Q: What does ωB97M-V//ωB97X-D3(BJ) give for the gas-phase dissociative ionization e⁻ + ZnMe2(py) → ZnMe2⁺ + pyridine + 2 e⁻ (py: pyridine) (remark: not checked against measurements)?
A: The thermodynamic threshold (T = 0 K) is 9.41 eV.

Q: What does B2GP-PLYP-D3(BJ)//ωB97X-D3(BJ) give for the gas-phase dissociative electron attachment e⁻ + Ga(tBu) → Ga⁻ + tBu (remark: not checked against measurements; an atom's spin-orbit lowering may be too small)?
A: The thermodynamic threshold (T = 0 K) is 2.03 eV.

Task: estimate the ωB97M-V//ωB97X-D3(BJ) result for the SiH2(NC4H8)⁻ + H dissociation channel of electron attachment to an isolated SiH3(NC4H8) molecule (ligand: pyrrolidino) (remark: not checked against measurements).
Answer: thermodynamic threshold (T = 0 K) 2.59 eV

Task: estimate the PBE0-D3(BJ)//ωB97X-D3(BJ) result for the gas-phase dissociative electron attachment e⁻ + Pd(acac)2 → Pd(acac)⁻ + acac (acac: acetylacetonato) (remark: not checked against measurements).
Answer: thermodynamic threshold (T = 0 K) 2.75 eV